Calculated properties

crystal, symmetry, functional, result
Sc₂MgCo₂, P4/m, DFT-r2SCAN, net spin moment 0.22 μB per atom
O3-NaRhO₂, R-3m, DFT-r2SCAN, conduction-band density-of-states effective mass 3.3 mₑ; N_c at 300 K 1.5e+20 per cm³; CB1–CB2 separation 0.95 eV; effective mass (holes) 6.6 mₑ; density of states effective mass of holes 17 mₑ; valence band effective density of states N_v at 300 K 1.8e+21 per cm³
BiCrCl₆, C2, r²SCAN+U+rVV10 shifted to the HSE06 gap, static refractive index n(0) 2.01; high-frequency relative permittivity 4.05; index of refraction n for 589 nm light 2.08; birefringence in the long-wavelength limit 0.093; double refraction for 589 nm light 0.105; Abbe value 20
Ca₁₁AlAs₉, Iba2, DFT-r2SCAN, enthalpy of formation -1.35 eV/atom
CsAsCl₆, C2/c, r²SCAN+rVV10 shifted to the HSE06 gap, static refractive index n(0) 1.88; high-frequency relative permittivity 3.54; index of refraction n for 589 nm light 1.97; birefringence in the long-wavelength limit 0.015; double refraction for 589 nm light 0.028; direct optical absorption onset E_onset at 1 μm⁻¹ 2.78 eV
MgZrCu₂, Fm-3m, DFT-r2SCAN, volume-normalized absorption cross section of a small nanosphere in water (400–700 nm) 21 μm²/μm³; volume-normalized absorption cross section of a small nanosphere in water (700–1350 nm) 7.1 μm²/μm³
MnPd₆Cu₂, C2/m, DFT-r2SCAN, shear modulus μ 55.2 GPa; Young's modulus 149 GPa; Poisson's ratio ν 0.35; ρ 10.7 g cm⁻³; B 169 GPa; universal anisotropy index A^U 1.8
C₂H₅NaO₆P₂Zn, P2₁/c, r²SCAN+rVV10 shifted to the HSE06 gap, direct optical absorption onset E_onset at 1 μm⁻¹ 6.94 eV; theoretical absorption threshold measured from the band-gap energy 0.36 eV; direct optical absorption onset E_onset at 10 μm⁻¹ 7.61 eV; direct optical absorption coefficient α at λ = 589 nm 0.00 per μm; ideal PCE at 0.5 μm absorber thickness (direct transitions only) 0.0 %